First-principles data

Within HSE06 + spin-orbit coupling, the interface of Ga$_{0.5625}$In$_{0.4375}$P with Al$_{0.375}$In$_{0.625}$P, pseudomorphic on GaAs(110) is found to have a conduction-band offset (Al0.375In0.625P minus Ga0.5625In0.4375P) of 0.036 eV, a valence-band offset (Ga0.5625In0.4375P minus Al0.375In0.625P) of 0.101 eV, a calculated bandgap of Ga0.5625In0.4375P of 1.942 eV and a calculated bandgap of Al0.375In0.625P of 2.078 eV. the interface of β-In0.25Al0.75GaO3 with β-Ga1.75Al0.25O3, pseudomorphic on β-Ga1.75Al0.25O3(010) was studied in a dielectric-dependent hybrid + spin-orbit coupling, where its conduction-band offset (β-Ga1.75Al0.25O3 minus β-In0.25Al0.75GaO3) equals -0.250 eV, its calculated bandgap of β-In0.25Al0.75GaO3 equals 5.584 eV and its calculated bandgap of β-Ga1.75Al0.25O3 equals 5.310 eV. Within HSE06 + spin-orbit coupling, the interface of Zn$_{0.9375}$Cd$_{0.0625}$S$_{0.625}$Te$_{0.375}$ with Zn$_{0.9375}$Hg$_{0.0625}$Se, pseudomorphic on GaAs(001) is found to have a conduction-band offset (Zn0.9375Hg0.0625Se minus Zn0.9375Cd0.0625S0.625Te0.375) of -0.262 eV, a valence-band offset (Zn0.9375Cd0.0625S0.625Te0.375 minus Zn0.9375Hg0.0625Se) of 0.375 eV, a calculated bandgap of Zn$_{0.9375}$Cd$_{0.0625}$S$_{0.625}$Te$_{0.375}$ of 1.960 eV and a calculated bandgap of Zn0.9375Hg0.0625Se of 2.073 eV. Within HSE06 + spin-orbit coupling, the interface of AlAs with AlP$_{0.1875}$As$_{0.8125}$, pseudomorphic on GaAs$_{0.9375}$Sb$_{0.0625}$(001) is found to have a conduction-band offset (AlP0.1875As0.8125 minus AlAs) of -0.112 eV, a valence-band offset (AlAs minus AlP0.1875As0.8125) of 0.058 eV, a calculated bandgap of AlAs of 1.971 eV and a calculated bandgap of AlP0.1875As0.8125 of 1.917 eV. Al0.6875Ga0.3125Sb/InAs0.75Sb0.25 on GaSb(001) was studied in HSE06 + spin-orbit coupling, where its conduction-band offset (InAs$_{0.75}$Sb$_{0.25}$ minus Al$_{0.6875}$Ga$_{0.3125}$Sb) equals -1.336 eV, its valence-band offset (Al$_{0.6875}$Ga$_{0.3125}$Sb minus InAs$_{0.75}$Sb$_{0.25}$) equals 0.059 eV, its calculated bandgap of Al$_{0.6875}$Ga$_{0.3125}$Sb equals 1.335 eV and its calculated bandgap of InAs$_{0.75}$Sb$_{0.25}$ equals 0.059 eV. Hg0.125Zn0.5Cd0.375S/AlAs on GaAs(110) was studied in HSE06 + spin-orbit coupling (remark: this method failed a lab check: barrier for electrons), where its conduction-band offset (AlAs minus Hg$_{0.125}$Zn$_{0.5}$Cd$_{0.375}$S) equals 0.693 eV. Within HSE06 + spin-orbit coupling, the interface of AlP with Ga$_{0.5625}$Al$_{0.4375}$P, pseudomorphic on AlP(001) is found to have a conduction-band offset (Ga0.5625Al0.4375P minus AlP) of 0.315 eV, a valence-band offset (AlP minus Ga0.5625Al0.4375P) of -0.360 eV, a calculated bandgap of AlP of 2.250 eV and a calculated bandgap of Ga0.5625Al0.4375P of 2.205 eV. Within HSE06 + spin-orbit coupling, MgS0.375Se0.25Te0.375/MgSe0.8125Te0.1875 on ZnTe(001) is found to have a conduction-band offset (MgSe$_{0.8125}$Te$_{0.1875}$ minus MgS$_{0.375}$Se$_{0.25}$Te$_{0.375}$) of -0.143 eV, a valence-band offset (MgS$_{0.375}$Se$_{0.25}$Te$_{0.375}$ minus MgSe$_{0.8125}$Te$_{0.1875}$) of 0.272 eV, a calculated bandgap of MgS$_{0.375}$Se$_{0.25}$Te$_{0.375}$ of 2.851 eV and a calculated bandgap of MgSe$_{0.8125}$Te$_{0.1875}$ of 2.980 eV. Within HSE06 + spin-orbit coupling, Ge/Zn0.625Cd0.375S0.375Se0.625 on GaAs(110) (remark: this method failed a lab check: barrier for electrons) is found to have a conduction-band offset (Zn$_{0.625}$Cd$_{0.375}$S$_{0.375}$Se$_{0.625}$ minus Ge) of -0.182 eV. the interface of Cd$_{0.75}$Zn$_{0.25}$Te with Mg$_{0.5}$Cd$_{0.5}$Te, pseudomorphic on CdTe(001) was studied in HSE06 + spin-orbit coupling, where its conduction-band offset (Mg0.5Cd0.5Te minus Cd0.75Zn0.25Te) equals 0.381 eV, its valence-band offset (Cd0.75Zn0.25Te minus Mg0.5Cd0.5Te) equals 0.381 eV, its calculated bandgap of Cd0.75Zn0.25Te equals 1.287 eV and its calculated bandgap of Mg0.5Cd0.5Te equals 2.049 eV. Within a dielectric-dependent hybrid + spin-orbit coupling, the interface of KNb$_{0.5}$Ta$_{0.5}$O$_{3}$ with SrSnO$_{3}$, pseudomorphic on LaScO$_{3}$(001) (remark: this method failed a lab check: barrier for electrons) is found to have a conduction-band offset (SrSnO3 minus KNb0.5Ta0.5O3) of 0.450 eV. the interface of BaZrO$_{3}$ with BaTi$_{0.5}$Zr$_{0.5}$O$_{3}$, pseudomorphic on BaZrO$_{3}$(001) was studied in a dielectric-dependent hybrid + spin-orbit coupling (remark: this method failed a lab check: barrier for electrons), where its conduction-band offset (BaTi0.5Zr0.5O3 minus BaZrO3) equals -0.885 eV. the interface of Al$_{0.8125}$In$_{0.1875}$As with GaP$_{0.4375}$As$_{0.5625}$, pseudomorphic on GaAs(001) was studied in HSE06 + spin-orbit coupling, where its conduction-band offset (GaP0.4375As0.5625 minus Al0.8125In0.1875As) equals 0.096 eV, its valence-band offset (Al0.8125In0.1875As minus GaP0.4375As0.5625) equals -0.272 eV, its calculated bandgap of Al0.8125In0.1875As equals 1.848 eV and its calculated bandgap of GaP0.4375As0.5625 equals 1.672 eV. the interface of Al$_{0.8125}$In$_{0.1875}$Sb with AlSb, pseudomorphic on In$_{0.3125}$Al$_{0.6875}$Sb(001) was studied in HSE06 + spin-orbit coupling, where its conduction-band offset (AlSb minus Al0.8125In0.1875Sb) equals -0.125 eV, its valence-band offset (Al0.8125In0.1875Sb minus AlSb) equals 0.048 eV, its calculated bandgap of Al0.8125In0.1875Sb equals 1.401 eV and its calculated bandgap of AlSb equals 1.325 eV. Within HSE06 + spin-orbit coupling, the interface of Ga$_{0.1875}$In$_{0.8125}$As with Al$_{0.3125}$In$_{0.6875}$P, pseudomorphic on InP(001) is found to have a conduction-band offset (Al0.3125In0.6875P minus Ga0.1875In0.8125As) of 0.842 eV, a valence-band offset (Ga0.1875In0.8125As minus Al0.3125In0.6875P) of 0.571 eV, a calculated bandgap of Ga0.1875In0.8125As of 0.421 eV and a calculated bandgap of Al0.3125In0.6875P of 1.835 eV. Within HSE06 + spin-orbit coupling, Si/Ge on Si0.5Ge0.5(001) is found to have a conduction-band offset (Ge minus Si) of 0.674 eV, a valence-band offset (Si minus Ge) of -0.785 eV, a calculated bandgap of Si of 0.793 eV and a calculated bandgap of Ge of 0.681 eV. When the interface of Si with Ge is measured, the conduction band offset is 0.23 eV (in size, 298 K, n-Ge on p-Si heterojunction, capacitance-voltage) and the valence band offset is 0.74 eV (Ge's edge is the higher, (100) face, pseudomorphic, strained Ge on Si substrate; derived using calculated deformation potentials, core-level photoemission). the interface of InP$_{0.5}$As$_{0.5}$ with InP, pseudomorphic on InP(001) was studied in HSE06 + spin-orbit coupling, where its conduction-band offset (InP minus InP0.5As0.5) equals 0.232 eV, its valence-band offset (InP0.5As0.5 minus InP) equals 0.318 eV, its calculated bandgap of InP0.5As0.5 equals 0.834 eV and its calculated bandgap of InP equals 1.384 eV. β-Al1.5Ga0.5O3/β-AlGaO3 on β-AlGaO3(−201) was studied in a dielectric-dependent hybrid + spin-orbit coupling, where its conduction-band offset (β-AlGaO$_{3}$ minus β-Al$_{1.5}$Ga$_{0.5}$O$_{3}$) equals -0.396 eV, its calculated bandgap of β-Al$_{1.5}$Ga$_{0.5}$O$_{3}$ equals 6.933 eV and its calculated bandgap of β-AlGaO$_{3}$ equals 6.335 eV. Within HSE06 + spin-orbit coupling, the interface of Ge$_{0.25}$Si$_{0.75}$ with Ge$_{0.375}$Si$_{0.625}$, pseudomorphic on Si$_{0.125}$Ge$_{0.875}$(001) is found to have a conduction-band offset (Ge0.375Si0.625 minus Ge0.25Si0.75) of 0.114 eV, a valence-band offset (Ge0.25Si0.75 minus Ge0.375Si0.625) of -0.053 eV, a calculated bandgap of Ge0.25Si0.75 of 0.624 eV and a calculated bandgap of Ge0.375Si0.625 of 0.685 eV. LaAl0.5Lu0.5O3/AgTa0.75Nb0.25O3 on LaAl0.5Lu0.5O3(001) was studied in a dielectric-dependent hybrid + spin-orbit coupling (remark: this method failed a lab check: barrier for electrons), where its conduction-band offset (AgTa$_{0.75}$Nb$_{0.25}$O$_{3}$ minus LaAl$_{0.5}$Lu$_{0.5}$O$_{3}$) equals -3.167 eV. In0.1875Al0.8125P/In0.6875Ga0.3125P on GaAs(110) was studied in HSE06 + spin-orbit coupling, where its conduction-band offset (In$_{0.6875}$Ga$_{0.3125}$P minus In$_{0.1875}$Al$_{0.8125}$P) equals 0.018 eV, its valence-band offset (In$_{0.1875}$Al$_{0.8125}$P minus In$_{0.6875}$Ga$_{0.3125}$P) equals -0.469 eV, its calculated bandgap of In$_{0.1875}$Al$_{0.8125}$P equals 2.145 eV and its calculated bandgap of In$_{0.6875}$Ga$_{0.3125}$P equals 1.693 eV. Within HSE06 + spin-orbit coupling, the interface of GaSb with Ga$_{0.5}$Al$_{0.5}$Sb, pseudomorphic on GaSb(001) is found to have a conduction-band offset (Ga0.5Al0.5Sb minus GaSb) of 0.371 eV, a valence-band offset (GaSb minus Ga0.5Al0.5Sb) of 0.224 eV, a calculated bandgap of GaSb of 0.589 eV and a calculated bandgap of Ga0.5Al0.5Sb of 1.184 eV. Within HSE06 + spin-orbit coupling, the interface of In$_{0.5}$Ga$_{0.5}$As$_{0.875}$Sb$_{0.125}$ with In$_{0.375}$Ga$_{0.625}$As$_{0.8125}$Sb$_{0.1875}$, pseudomorphic on InP(001) is found to have a conduction-band offset (In$_{0.375}$Ga$_{0.625}$As$_{0.8125}$Sb$_{0.1875}$ minus In$_{0.5}$Ga$_{0.5}$As$_{0.875}$Sb$_{0.125}$) of 0.070 eV, a valence-band offset (In$_{0.5}$Ga$_{0.5}$As$_{0.875}$Sb$_{0.125}$ minus In$_{0.375}$Ga$_{0.625}$As$_{0.8125}$Sb$_{0.1875}$) of -0.024 eV, a calculated bandgap of In$_{0.5}$Ga$_{0.5}$As$_{0.875}$Sb$_{0.125}$ of 0.458 eV and a calculated bandgap of In$_{0.375}$Ga$_{0.625}$As$_{0.8125}$Sb$_{0.1875}$ of 0.505 eV. Within a dielectric-dependent hybrid + spin-orbit coupling, the interface of β-Al$_{0.25}$In$_{0.5}$Ga$_{1.25}$O$_{3}$ with β-Ga$_{2}$O$_{3}$, pseudomorphic on β-Ga$_{2}$O$_{3}$(010) is found to have a conduction-band offset (β-Ga$_{2}$O$_{3}$ minus β-Al$_{0.25}$In$_{0.5}$Ga$_{1.25}$O$_{3}$) of 0.306 eV, a calculated bandgap of β-Al$_{0.25}$In$_{0.5}$Ga$_{1.25}$O$_{3}$ of 4.582 eV and a calculated bandgap of β-Ga$_{2}$O$_{3}$ of 5.041 eV.